DFT results

Calculations on AuNiLa2N (No. 123) with r²SCAN yield a single-crystal elastic constant C11 of 150 GPa, a single-crystal elastic constant C12 of 62.3 GPa, a single-crystal elastic constant C13 of 77.9 GPa, a single-crystal elastic constant C33 of 195 GPa, a single-crystal elastic constant C44 of 29.1 GPa and a single-crystal elastic constant C66 of 27.0 GPa.
With r²SCAN, we obtain for Au4LaCa2Ba (No. 166) a single-crystal elastic constant C11 of 79.8 GPa, a single-crystal elastic constant C12 of 35.8 GPa, a single-crystal elastic constant C13 of 36.8 GPa, a single-crystal elastic constant C33 of 36.6 GPa, a single-crystal elastic constant C44 of 23.8 GPa and a single-crystal elastic constant C14 of -2.7 GPa.
Calculations on scheelite thorium germanate with r²SCAN yield a single-crystal elastic constant C16 of 27.2 GPa.
With r²SCAN, we obtain for SnOF2 (No. 4) a single-crystal elastic constant C46 of -0.6 GPa.
With r2SCAN+U+rVV10, we obtain for Fe2O(SO4)2·7H2O (P-1) a single-crystal elastic constant C44 of 8.9 GPa, a single-crystal elastic constant C55 of 18.1 GPa, a single-crystal elastic constant C66 of 13.2 GPa, a single-crystal elastic constant C14 of -3.3 GPa, a single-crystal elastic constant C15 of 0.1 GPa and a single-crystal elastic constant C16 of -0.6 GPa.
Calculations on thulium disilicate (Tm2Si2O7) (No. 12) with r²SCAN yield a single-crystal elastic constant C44 of 89.0 GPa, a single-crystal elastic constant C55 of 93.6 GPa, a single-crystal elastic constant C66 of 60.3 GPa, a single-crystal elastic constant C15 of -21.9 GPa, a single-crystal elastic constant C25 of 42.7 GPa and a single-crystal elastic constant C35 of 15.1 GPa.
With r2SCAN+rVV10, we obtain for ZnAg2GeTe4 (No. 121) a single-crystal elastic constant C11 of 59.3 GPa, a single-crystal elastic constant C12 of 41.5 GPa, a single-crystal elastic constant C13 of 42.4 GPa, a single-crystal elastic constant C33 of 65.8 GPa, a single-crystal elastic constant C44 of 20.5 GPa and a single-crystal elastic constant C66 of 21.7 GPa.
Calculations on lutetium metaphosphate (LuP3O9) (No. 9) with r²SCAN yield a single-crystal elastic constant C11 of 107 GPa, a single-crystal elastic constant C12 of 22.7 GPa, a single-crystal elastic constant C13 of 13.3 GPa, a single-crystal elastic constant C22 of 77.9 GPa, a single-crystal elastic constant C23 of 25.9 GPa and a single-crystal elastic constant C33 of 59.9 GPa.
Calculations on GeSb3Te6 (No. 11) with r2SCAN+rVV10 (remark: elastically unstable) yield a single-crystal elastic constant C44 of 1.3 GPa, a single-crystal elastic constant C55 of 10.8 GPa, a single-crystal elastic constant C66 of 10.7 GPa, a single-crystal elastic constant C15 of 4.3 GPa, a single-crystal elastic constant C25 of 4.5 GPa and a single-crystal elastic constant C35 of -3.1 GPa.
Calculations on iridium(III) sulfide (Ir2S3) (No. 167) with r²SCAN yield a single-crystal elastic constant C11 of 312 GPa, a single-crystal elastic constant C12 of 129 GPa, a single-crystal elastic constant C13 of 133 GPa, a single-crystal elastic constant C33 of 230 GPa, a single-crystal elastic constant C44 of 135 GPa and a single-crystal elastic constant C14 of -16.8 GPa.
With r2SCAN+U, we obtain for Cr2AlYSr2O7 (No. 46) a single-crystal elastic constant C11 of 155 GPa, a single-crystal elastic constant C12 of 57.6 GPa, a single-crystal elastic constant C13 of 56.8 GPa, a single-crystal elastic constant C22 of 239 GPa, a single-crystal elastic constant C23 of 85.0 GPa and a single-crystal elastic constant C33 of 264 GPa.
With r²SCAN, we obtain for RuCuZn4 (C2/m) a single-crystal elastic constant C44 of 81.5 GPa, a single-crystal elastic constant C55 of 83.7 GPa, a single-crystal elastic constant C66 of 50.3 GPa, a single-crystal elastic constant C15 of 6.6 GPa, a single-crystal elastic constant C25 of 42.4 GPa and a single-crystal elastic constant C35 of -38.1 GPa.
Calculations on La6ON5 (C2/m) with r²SCAN yield a single-crystal elastic constant C46 of 1.8 GPa.
With r²SCAN, we obtain for TaCu2F8 (No. 164) (remark: elastically unstable) a single-crystal elastic constant C11 of 46.6 GPa, a single-crystal elastic constant C12 of 83.8 GPa, a single-crystal elastic constant C13 of 47.6 GPa, a single-crystal elastic constant C33 of 182 GPa, a single-crystal elastic constant C44 of 19.0 GPa and a single-crystal elastic constant C14 of 0.8 GPa.
With r²SCAN, we obtain for sodium bisulfate (NaHSO4) (No. 14) a single-crystal elastic constant C46 of 1.4 GPa.
Calculations on SbOSe (No. 5) with r2SCAN+rVV10 yield a single-crystal elastic constant C44 of 23.2 GPa, a single-crystal elastic constant C55 of 12.0 GPa, a single-crystal elastic constant C66 of 6.0 GPa, a single-crystal elastic constant C15 of -2.4 GPa, a single-crystal elastic constant C25 of 6.1 GPa and a single-crystal elastic constant C35 of 1.8 GPa.